DFT results

When chalcopyrite CuAlS2 (+1% biaxial (001) strain at constant perpendicular cell length) is calculated with GGA-PBEsol, the directionally averaged hole effective mass (harmonic mean) is 0.656 m_0, the elastic strain energy is 1.946 meV/atom and the mean in-plane normal stress in the tension-positive convention is 1.848 GPa. Experimentally, unstrained CuAlS2 (I-42d) has a hole mass of 1.1 m_e (single crystal, heavy holes, topmost valence band V1, from exciton translation mass 1.0-1.3, exciton reflectivity analysis).
We ran DFT-LDA on ZrSnSi2O8 (I-4) (+3% biaxial strain in the (001) plane, other dimensions held) (remark: doubtful) and found that its directionally averaged hole effective mass (harmonic mean) is 1.539 m_0.
We ran mBJ on the barium strontium bismuth oxide BaSrBi4O12 (C2/m, monoclinic) ((001)-plane biaxial strain: -1.6%) (remark: doubtful) and found that its directionally averaged hole effective mass (harmonic mean) is 4.211 m_0.
We ran r²SCAN on the cesium rubidium bismuth oxide CsRb2BiO4 (I-42m, tetragonal) (remark: doubtful) and found that its directionally averaged hole effective mass (harmonic mean) is 4.047 m_0.
We ran mBEEF on SrWO4 (P2/c) (+1.5% uniaxial strain along [001]) and found that its directionally averaged hole effective mass (harmonic mean) is 2.019 m_0.
We ran HLE17 on the indium titanium oxide In2Ti2O7 (C2/m, monoclinic) and found that its directionally averaged hole effective mass (harmonic mean) is 1.676 m_0.
We ran r²SCAN on Ga4AlSb2As3 (Imm2, orthorhombic) and found that its directionally averaged hole effective mass (harmonic mean) is 0.112 m_0, its isotropic shear modulus μ (Hill approximation) is 40.24 GPa, its Young's modulus (Voigt–Reuss–Hill average) is 99.78 GPa, its Poisson's ratio (Voigt–Reuss–Hill average) is 0.240 and its empirical-model Hv is 6.077 GPa.
We ran r2SCAN+D3(BJ) on the bismuth chloride BiCl5 (P63/mmc, hexagonal) (remark: doubtful) and found that its directionally averaged hole effective mass (harmonic mean) is 3.720 m_0.
We ran PBEsol+D3 on low cristobalite (SiO2) (shear strain of +1.5% between the [001] and [110] directions) and found that its directionally averaged hole effective mass (harmonic mean) is 1.624 m_0.
We ran GGA-PBEsol on Na2InAlTe4 (I-4) and found that its directionally averaged hole effective mass (harmonic mean) is 0.443 m_0, its isotropic shear modulus μ (Hill approximation) is 5.45 GPa, its Young's modulus (Voigt–Reuss–Hill average) is 14.97 GPa, its elastic modulus C11 is 41.60 GPa and its elastic modulus C12 is 20.12 GPa.
When PbC2O4 (C2/c, monoclinic) is calculated with vdW-DF2, the directionally averaged hole effective mass (harmonic mean) is 1.696 m_0.
When the lutetium tantalum oxide LuTaO4 (Cmc21, orthorhombic) (uniaxial strain ε = +3% along [001]) is calculated with r²SCAN, the directionally averaged hole effective mass (harmonic mean) is 2.028 m_0, the elastic strain energy is 7.618 meV/atom and the applied uniaxial stress (σ > 0 for tension) is 6.351 GPa.
When NaSr2Ca2B3N6 (Fmmm, orthorhombic) is calculated with GGA-PBEsol, the directionally averaged hole effective mass (harmonic mean) is 0.762 m_0, the isotropic shear modulus μ (Hill approximation) is 45.15 GPa, the Young's modulus (Voigt–Reuss–Hill average) is 114.8 GPa, the Poisson's ratio (Voigt–Reuss–Hill average) is 0.271 and the longitudinal wave velocity of the polycrystalline aggregate is 6.560 km s⁻¹.
When BaSiP2O8 (C2/m, monoclinic) ((001)-plane biaxial strain: -1.6%) is calculated with r²SCAN (remark: doubtful), the directionally averaged hole effective mass (harmonic mean) is 2.155 m_0.
When CdBe4S2Se3 (Imm2, orthorhombic) is calculated with GGA-PBEsol (remark: doubtful), the directionally averaged hole effective mass (harmonic mean) is 0.514 m_0.
We ran r²SCAN on Mg3Al2SiO8 (Cm, monoclinic) ((010)-plane biaxial strain: +1%) and found that its directionally averaged hole effective mass (harmonic mean) is 3.456 m_0, its elastic strain energy is 1.585 meV/atom and its mean in-plane normal stress in the tension-positive convention is 2.876 GPa.
We ran TASK on the cesium aluminum telluride CsAlTe2 (C2/c, monoclinic) and found that its directionally averaged hole effective mass (harmonic mean) is 1.161 m_0.
We ran HSE on the cadmium tantalum nitride Cd2TaN3 (C2/m, monoclinic) (+2.4% uniaxial deformation along [100], cell otherwise fixed) (remark: doubtful) and found that its directionally averaged hole effective mass (harmonic mean) is 0.586 m_0.
When K2LiAg3V2O8 (P-4, tetragonal) is calculated with r²SCAN, the directionally averaged hole effective mass (harmonic mean) is 1.710 m_0.
When LiTaO3 (R-3c) is calculated with r²SCAN, the directionally averaged hole effective mass (harmonic mean) is 1.723 m_0.
We ran r²SCAN on the magnesium aluminum selenide Mg2Al2Se5 (P-3m1, trigonal) and found that its directionally averaged hole effective mass (harmonic mean) is 0.697 m_0.
When Ti2SiGeO8 (Pmma, orthorhombic) (constrained to the Sn2SiGeO8 lattice) is calculated with r²SCAN, the directionally averaged hole effective mass (harmonic mean) is 1.736 m_0.
When the sodium aluminum telluride NaAlTe2 (I-42d, tetragonal) is calculated with optPBE-vdW, the directionally averaged hole effective mass (harmonic mean) is 0.484 m_0, the isotropic shear modulus μ (Hill approximation) is 7.48 GPa, the Young's modulus (Voigt–Reuss–Hill average) is 20.22 GPa, the elastic modulus C11 is 45.38 GPa and the elastic modulus C12 is 20.03 GPa.
We ran r2SCAN+D3(BJ) on C14H16N2Se6 (P-1) (at 4 GPa) (remark: doubtful) and found that its directionally averaged hole effective mass (harmonic mean) is 1.934 m_0.
We ran GGA-PBEsol on KAg3ZrSe2S2 (Cmm2) (+3% biaxial strain in the (001) plane, other dimensions held) and found that its directionally averaged hole effective mass (harmonic mean) is 0.747 m_0, its elastic strain energy is 10.97 meV/atom and its mean in-plane normal stress in the tension-positive convention is 2.166 GPa.
When Y3GaO6 (Cmc21) (at 2.5 GPa) is calculated with r²SCAN (remark: doubtful), the directionally averaged hole effective mass (harmonic mean) is 1.884 m_0.
When La3TiO4Cl5 (Pnma, orthorhombic) ((100)-plane biaxial strain: -1%) is calculated with GGA-PBEsol, the directionally averaged hole effective mass (harmonic mean) is 0.874 m_0, the elastic strain energy is 1.568 meV/atom and the mean in-plane normal stress in the tension-positive convention is -1.375 GPa.
When hexagonal HgO ((10-10)-plane biaxial strain: -1.5%) is calculated with HSE06+D3 (remark: doubtful), the directionally averaged hole effective mass (harmonic mean) is 1.462 m_0.
When kesterite Ag2ZnSiS4 (-4.5% biaxial (001) strain at constant perpendicular cell length) is calculated with GGA-PBEsol (remark: doubtful), the directionally averaged hole effective mass (harmonic mean) is 0.907 m_0.
We ran GAM on Ga2BN3 (Imm2, orthorhombic) (at 2.5 GPa) and found that its directionally averaged hole effective mass (harmonic mean) is 0.479 m_0.
We ran r2SCAN+D3(BJ) on WMo2Se4Te2 (P3m1, trigonal) (uniaxial strain ε = +3.6% along [11-20]) and found that its directionally averaged hole effective mass (harmonic mean) is 0.758 m_0, its elastic strain energy is 12.69 meV/atom and its applied uniaxial stress (σ > 0 for tension) is 4.887 GPa.
We ran r²SCAN on the potassium gold tin telluride K2Au2SnTe4 (C222, orthorhombic) (remark: doubtful: the gap is so narrow that the bands may be inverted) and found that its directionally averaged hole effective mass (harmonic mean) is 0.638 m_0.